Computed values

Task: estimate the DFT-r2SCAN result for manganese antimonide (Mn$_{5}$Sb) (space group Cmmm, #65).
Answer: states at Fermi level with spin-orbit coupling 0.66 per eV per atom

Q: What does DFT-r2SCAN give for the Hf-Co-Zn compound Hf$_{4}$Co$_{2}$Zn$_{5}$ (space group P2/m, #10)?
A: The states at Fermi level with spin-orbit coupling is 0.55 per eV per atom and the cohesive energy with spin-orbit coupling is 3.93 eV/atom.

Task: estimate the DFT-r2SCAN result for the Y-Ta-Fe compound YTaFe$_{4}$ (space group F-43m, #216).
Answer: states at Fermi level with spin-orbit coupling 0.61 per eV per atom and cohesive energy with spin-orbit coupling 4.95 eV/atom

Q: What does DFT-r2SCAN give for strontium palladium indium antimonide (Sr$_{2}$Pd$_{6}$InSb) (space group C2/m, #12)?
A: The states at Fermi level with spin-orbit coupling is 0.46 per eV per atom.

Q: What does DFT-r2SCAN give for Pt$_{5}$GeSb (space group P4/mmm, #123)?
A: The states at Fermi level with spin-orbit coupling is 0.51 per eV per atom.

Task: estimate the DFT-r2SCAN result for praseodymium platinum boride (PrPt$_{4}$B) (space group P6/mmm, #191).
Answer: states at Fermi level with spin-orbit coupling 0.31 per eV per atom

Task: estimate the DFT-r2SCAN result for lanthanum manganese iridium arsenide (La$_{2}$MnIr$_{3}$As$_{4}$) (space group P-4m2, #115).
Answer: states at Fermi level with spin-orbit coupling 0.38 per eV per atom

Task: estimate the DFT-r2SCAN result for Hf2MnGa (space group P4/mmm).
Answer: states at Fermi level with spin-orbit coupling 0.19 per eV per atom